Simulation summary

[1-10]-tilt symmetric (332) grain boundary in MoSi2 (C11b structure); LAK + Landauer transport (remark: the same calculation in r2SCAN missed its lab check on pure metals' clean boundaries; sensitive to the cell, as the crystal has few channels); specific resistance 19.7 fΩ m²; mean electron reflection probability 67.9 %; Landauer conductance per area 0.03453 ×10¹⁵ S/m²
the Σ41 (338)[1-10] symmetric tilt grain boundary in bcc Ta; PBEsol + Landauer transport (remark: the same calculation in r2SCAN missed its lab check; may depend on the cell's size); specific resistance 0.701 fΩ m²; mean electron reflection probability 55.7 %; Landauer conductance per area 0.7936 ×10¹⁵ S/m²